1. amorphous SiO2 with 4.1 OH/nm², H2O adsorbed on a full inhibitor layer of butanoic acid (bound by nPrCOOH + OH* → C4H7O2* + H2O; 3.4 per nm²), 1.45 nm² supercell, gas pressure 10 Pa: transition-state theory on r²SCAN+rVV10 (remark: this method missed its lab check on layers' densities and losses; one patch of a glass that a learned potential made; the slab has a lower form) log10 of the equilibrium fractional coverage by the intact molecule at 250 °C, ignoring reactions -6.9
2. amorphous Si3N4 with 4.3 NH2 and 4.3 NH per nm², carrying the product of N-H* + Ru(EtCp)(NC4H4) → N-Ru(EtCp)* + pyrrole, reaction Ru(EtCp)* + H2 → RuH(EtCp)* + H* (with that H on an atom that held the fragment), 1.16 nm² supercell: r²SCAN+rVV10 (remark: one patch of a glass that a learned potential made; the precursor's own reaction is doubtful; the slab has a lower form) dTS(H–N) of the bond formed in the reaction 1.51 Å, dTS(Ru–H) of the bond formed in the reaction 1.73 Å, H-H distance at the transition state, for a bond that the reaction breaks 0.96 Å, lower bound on the saddle-point imaginary frequency 849 cm-1, zero-point energy correction to the transition-state energy relative to the separated reactants 0.11 eV
3. bare Cu(111), reaction CCTBA → Co2(CO)5(C6H10)* + CO* (CCTBA = dicobalt hexacarbonyl tert-butylacetylene) at a full inhibitor layer of aniline (bound by aniline → C6H6N* + ½ H2; 5.4 per nm²), 1.48 nm² cell, gas at 10 Pa: transition-state theory on r²SCAN+rVV10 (remark: not checked against measurements; a product has no bond to the surface, and might desorb; a structure isn't fully relaxed; a surface atom is drawn up, over an unknown barrier; from a constrained structure, not a true saddle; its electronic state is in doubt; the product can fall back, so it assumes a further step that takes 1 s; with estimated vibrations) log10 of net reaction events per site per second at 150 °C, disregarding competing reactions -30.2, log10 of net reaction events per site per second at 250 °C, disregarding competing reactions -27.0, log10 of net reaction events per site per second at 350 °C, disregarding competing reactions -24.8
4. W (110), bare, reaction SiMe2(tBu)(NMe2) → C8H20NSi* + H* (by C-H scission; SiMe2(tBu)(NMe2) = (tert-butyl)(dimethylamino)dimethylsilane), 1.13 nm² supercell: rev-vdW-DF2//r²SCAN+rVV10 (remark: not checked against measurements) energy change from isolated reactants to adsorbed products, surface annealed -1.98 eV
5. model of the native oxide film on cobalt, wurtzite CoO(0001) with bridging OH at a surface density of 5.7 nm⁻², reaction C4H9S* + H2O → BuSH + OH* at a full inhibitor layer of butanethiol (bound by BuSH + OH* → C4H9S* + H2O; 5.7 per nm²), 1.40 nm² supercell: optB88-vdW//r²SCAN+rVV10 (remark: r2SCAN+rVV10 missed its lab check on layers' densities and losses; this method nearly closes the oxide's gap) TS energy relative to separated reactants 0.35 eV, E(adsorbed products) − E(separated reactants) 0.10 eV, E(separated products) − E(separated reactants) 1.51 eV, overall reaction energy, separated reactants to separated products (annealed surface) 1.09 eV, ΔE_des (gaseous product) 1.41 eV
6. a-HfO2 (F coverage: 6.7 nm⁻²), reaction HfCl4 → HfCl3* + Cl*, 1.19 nm² supercell: r²SCAN+rVV10 (remark: not checked against measurements; one patch of a glass that a learned potential made; the slab has a lower form) E(adsorbed products) − E(separated reactants) -1.98 eV
7. clean NiSi(010) (Pnma setting, b the shortest axis), reaction MoCl5 → MoCl4* + Cl* at a full inhibitor layer of butanethiol (bound by BuSH → C4H9S* + H*; 4.4 per nm²), 1.13 nm² supercell: r²SCAN+rVV10 (remark: the slab has a lower form) Mo–Cl distance between the reacting atoms in the transition state 3.10 Å, Mo–Si distance between the reacting atoms in the transition state 5.17 Å, Cl–Si distance between the reacting atoms in the transition state 2.79 Å
8. clean (001) surface of C54-TiSi2, reaction Hf(MeCp)2Me(OMe) → Hf(MeCp)2Me* + OMe* (Hf(MeCp)2Me(OMe) = methoxo(methyl)bis(methylcyclopentadienyl)hafnium), 1.57 nm² supercell: RPBE//r²SCAN+rVV10 (remark: not checked against measurements; other bonds change too; the slab has a lower form) energy change from isolated reactants to adsorbed products, surface annealed 0.59 eV
9. amorphous Ta2O5 with an OH density of 4.7 nm⁻² and an adsorbed O-Mo(C6H6)(C6H6·H)* left by O-H* + Mo(C6H6)2, reaction Mo(C6H6)(C6H6·H)* + H2 → Mo(C6H6·H)(H2)* + C6H6 (with the co-reactant's H-H bond parted), 1.27 nm² supercell, gas pressure 10 Pa: transition-state theory on rev-vdW-DF2//r²SCAN+rVV10 (remark: not checked against measurements; a lower path may exist; from a constrained structure, not a true saddle; one patch of a glass that a learned potential made; the slab has a lower form; with estimated vibrations) Ea(from adsorbed state, 250 °C) in the Arrhenius rate law 1.08 eV, log10 of the first-order rate constant for reaction of the adsorbed species, in s⁻¹, at 250 °C 1.1, log10 of the reactive sticking coefficient at 250 °C -11.6
10. Si(110) covered by a monolayer of hydrogen (one atom bound to each uppermost Si), reaction Si-H* + MoOCl4 → Si-Cl* + MoHOCl3, 1.25 nm² supercell, gas pressure 10 Pa: transition-state theory on rev-vdW-DF2//r²SCAN+rVV10 (remark: this method missed its lab check on sticking probabilities; an electron probably moves on adsorption; the path was followed in a higher electronic state; with estimated vibrations) log10 of the first-order rate constant for reaction of the adsorbed species, in s⁻¹, at 250 °C -0.3
11. Mo (110), bare, reaction C3H4F3S* → C3H4F3* + S* at a full inhibitor layer of CF3C2H4SH (bound by CF3C2H4SH → C3H4SF3* + ½ H2; 5.9 per nm²), 1.54 nm² supercell: r²SCAN+rVV10 (remark: the top and products are at different molecules of the layer) dTS(S–C) of the bond cleaved in the reaction 2.25 Å, lower bound on the saddle-point imaginary frequency 333 cm-1, ΔE_ZPE‡ -0.08 eV
12. hydroxyl-covered hexagonal La2O3(0001) (OH coverage 10.0 nm⁻²), reaction MoO2Cl2 → MoO2Cl* + Cl* at a full inhibitor layer of butanethiol (bound by BuSH + OH* → C4H9S* + H2O; 5.8 per nm²), less one molecule per cell,, 1.20 nm² supercell: r²SCAN+rVV10 (remark: not checked against measurements; the slab has a lower form; the surface has many forms, and lower ones may exist; the top may be a constrained point on the way into the layer; the top of the way in, as none of the reaction's own was located) TS energy relative to separated reactants -0.38 eV, ΔE‡ shift of the TS level by the inhibitor (inhibited − uninhibited, best site on each) 2.67 eV